## sphalerite (SZn), ruthenium interstitial (Ru<sub>i</sub>)
DD-RSH-CAM results
distance from the Ru atom to its nearest neighbour, S (charge +2): 2.56 Å
distance from the Ru atom to its nearest neighbour, S (charge +1): 2.55 Å
distance from the Ru atom to its nearest neighbour, Zn (charge 0): 2.49 Å